[hybrid DFT (HSE06)] NaMoNF3 (Cc): calculated smallest direct band-gap energy Eg,dir = 3.86 eV
[DFT (PBE)] Pb2Ge3O8 (C2/m): average volume per atom = 14.2 Å^3/atom
[DFT (r2SCAN)] Li6NiN3 (P2): ρ_calc = 2.04 g/cm3, crystal binding energy relative to isolated atoms = 3.16 eV/atom
[r²SCAN+rVV10] tetragonal ZrGeTe (P4/nmm, No. 129): E_f = -0.92 eV/atom